Computed values

1. H₂O* + O* → 2 OH* on the Ru(0001) surface: harmonic transition-state theory on optB88-vdW//rev-vdW-DF2 (remark: the same calculation in rev-vdW-DF2 missed its lab check on barriers) log10 of the site-normalized forward rate constant in s⁻¹ at unit coverages, 200 °C 7.3, log10 of the site-normalized forward rate constant in s⁻¹ at unit coverages, 300 °C 8.0, log10 of the site-normalized forward rate constant in s⁻¹ at unit coverages, 400 °C 8.6, 300 °C reverse rate constant per site at unit coverages, log10(k/s⁻¹) 10.4
2. decomposition of adsorbed Si(CH₃)(OC(CH₃)(CHC(CH₃)(O))) to adsorbed SiOC(CH₃)(CHC(CH₃)(O)) and adsorbed CH₃ on Ir(111): harmonic transition-state theory on optB88-vdW//rev-vdW-DF2 (remark: the same calculation in rev-vdW-DF2 missed its lab check on barriers) 200 °C forward rate constant, log10(k/s⁻¹) 0.8, 300 °C forward rate constant, log10(k/s⁻¹) 2.8, 400 °C forward rate constant, log10(k/s⁻¹) 4.3, 300 °C reverse rate constant per site at unit coverages, log10(k/s⁻¹) 8.5
3. SiH₂OC(CH₃)(CHC(CH₃)(O))(ads) → SiHOC(CH₃)(CHC(CH₃)(O))(ads) + H(ads) on Mo(321): harmonic transition-state theory on r²SCAN+rVV10//rev-vdW-DF2 (remark: the same calculation in rev-vdW-DF2 missed its lab check on barriers) 200 °C forward rate constant, log10(k/s⁻¹) 12.0, 300 °C forward rate constant, log10(k/s⁻¹) 12.3, 400 °C forward rate constant, log10(k/s⁻¹) 12.5, 300 °C reverse rate constant per site at unit coverages, log10(k/s⁻¹) 6.8
4. reaction Si(CH3)(OC(CH3)(CHC(CH3)(O)))* → acac* + SiCH3* on Ni(111), acac: acetylacetonate: harmonic transition-state theory on r²SCAN+rVV10//rev-vdW-DF2 (remark: the same calculation in rev-vdW-DF2 missed its lab check on barriers; the saddle has no imaginary mode on a rigid slab) 200 °C forward rate constant, log10(k/s⁻¹) 5.8, 300 °C forward rate constant, log10(k/s⁻¹) 7.0, 400 °C forward rate constant, log10(k/s⁻¹) 7.8, 300 °C reverse rate constant per site at unit coverages, log10(k/s⁻¹) 8.2
5. the reaction RhH* → Rh* + H* on Rh(111): harmonic transition-state theory on optB88-vdW//rev-vdW-DF2 (remark: the same calculation in rev-vdW-DF2 missed its lab check on barriers) 200 °C forward rate constant, log10(k/s⁻¹) 10.5, 300 °C forward rate constant, log10(k/s⁻¹) 10.9, 400 °C forward rate constant, log10(k/s⁻¹) 11.2, 300 °C reverse rate constant per site at unit coverages, log10(k/s⁻¹) 11.7
6. splitting of adsorbed CH₃CCH₂ into adsorbed CH₂CCH₂ and one hydrogen adatom on the nitrogen-terminated (10-11) plane of epsilon-phase TaN: harmonic transition-state theory on RPBE//rev-vdW-DF2 200 °C forward rate constant, log10(k/s⁻¹) 10.2, 300 °C forward rate constant, log10(k/s⁻¹) 10.8, 400 °C forward rate constant, log10(k/s⁻¹) 11.1, 300 °C reverse rate constant per site at unit coverages, log10(k/s⁻¹) 3.5